Within PBEsol, Hf6VSb2 (P-62m, hexagonal) (+1.8% shear strain between [1-100] and [0001]) is found to have an average DOS within approximately ±0.2 eV of the Fermi level of 0.758 states/eV per atom, an elastic strain energy of 1.742 meV/atom and a tangential stress of 1.507 GPa.